First-principles data

Calculations on Zr3NbAl2N2 (P3m1) with PET-MAD-S 1.6 (machine-learned potential) yield a shear modulus (VRH average) of 101.9 GPa, a Young's modulus (Voigt–Reuss–Hill average) of 248.8 GPa, a stiffness matrix element C11 of 273.4 GPa, a stiffness matrix element C12 of 77.34 GPa, a stiffness matrix element C13 of 94.96 GPa and a stiffness matrix element C33 of 256.4 GPa. With mBEEF, we obtain for SrAg2O2 (P-3m1, #164) (lattice parameters set to Na2SrO2 values) a DOS within ~0.2 eV of EF of 0.225 states/eV per atom. With HSE, we obtain for FeZrSi (P4/nmm, #129) (lattice parameters set to LuFeSi values) a stiffness matrix element C33 of 159.2 GPa, a stiffness matrix element C44 of 64.45 GPa, a νH of 0.177, a longitudinal acoustic velocity (polycrystalline average) of 5.908 km/s, a transverse elastic wave velocity in the polycrystal of 3.702 km/s and a θD^el of 475.8 K. Calculations on ordered ZnS0.4Se0.4Te0.2 (C2/m, #12) with HSE (remark: doubtful: it includes the strain energy of another functional's geometry) yield a heat of formation of -0.52 eV atom⁻¹. With r2SCAN+D3(BJ), we obtain for Cu2HgSiS4 (I-42m) a calculated smallest direct gap of 0.758 eV. Calculations on NiMnCo2Ru4 (Amm2, #38) with PET-OMat-S (machine-learned potential) yield a bulk modulus B0 of 220 GPa. With GAM, we obtain for Xe (Fm-3m) a hole effective mass mh* harmonically averaged over directions of 1.912 m0. With r²SCAN, we obtain for AlIn5P3Sb3 (Amm2, #38) a heat of formation of 0.01 eV atom⁻¹. With HSE12s, we obtain for Co2AgS4 (Fd-3m) a calculated electronic band gap of 0.00 eV. With TASK, we obtain for Ra2SH2 (I4/mmm) (remark: doubtful) a hole effective mass mh* harmonically averaged over directions of 1.892 m0. With HSE, we obtain for Pd4La3Si4 (Immm, #71) a heat of formation of -1.07 eV atom⁻¹. With EAM (force field), we obtain for AlCu3Ni3Ag (R3m, #160) a lowest zone-centre optic mode frequency (negative when imaginary) of 80.47 cm-1.